Within GAM, AgHg2InSe4 (No. 40) is found to have a volume per atom of 31.9 A^3/atom. HfZr2N (No. 36) (-4.5% isotropic strain within the (010) plane) was studied in DFT (r2SCAN), where its volume per atom equals 16.9 A^3/atom.